First-principles data

The solute In on the (111) surface of Pd (space group Fm-3m) (unreconstructed, with the B step (close-packed, with a triangular microfacet), on the vicinal (332) surface with terraces 12.7 Å wide, one In per 8.2 Å of step, with In in place of a top-layer Pd atom at the step's foot) was studied in DFT-PBEsol (remark: converged only to about 0.04 eV), where its change in work function (Φ − Φ_clean) equals -0.02 eV.

The solute Sn on the (0001) surface of Ru (space group P63/mmc) (unreconstructed, with the B step (close-packed, with a triangular microfacet), on the vicinal (01-19) surface with terraces 10.5 Å wide on average, between A and B steps in turn, one Sn per 8.1 Å of step, with Sn as an adatom on the terrace, in an hcp hollow) was studied in DFT-PBEsol (remark: converged only to about 0.04 eV), where its change in work function (Φ − Φ_clean) equals -0.09 eV.

A foreign Al atom on the (111) crystal face of copper (space group Fm-3m, #225) (surface: unreconstructed (557), step type: A, terrace width: 12.4 Å, step length per Al: 7.6 Å, substitution site: mid-terrace Cu (top layer)) was studied in DFT-PBEsol (remark: converged only to about 0.04 eV), where its change in work function (Φ − Φ_clean) equals 0.02 eV.

A foreign Ni atom on the (111) crystal face of rhodium (space group Fm-3m, #225) (unreconstructed stepped (332) surface, 12.3 Å wide terraces, close-packed B steps with triangular microfacets, decorated with one Ni adatom every 8.0 Å along the edge) was studied in DFT-PBEsol (remark: converged only to about 0.04 eV), where its change in work function (Φ − Φ_clean) equals 0.06 eV.